DFT results

* layered perovskite strontium orthotitanate, Y at the Sr position, 1 of 10 replaced: r2SCAN lattice parameter along the a axis 3.889 Å, length of lattice vector c 12.50 Å, average of the 9 shortest interatomic distances from the doping site 2.544 Å, volume change per atom -0.675 %
* trigonal Ga4NP2Sb in P3m1: PBEsol min. optical phonon freq. at Γ (imag. as negative) 42.02 cm⁻¹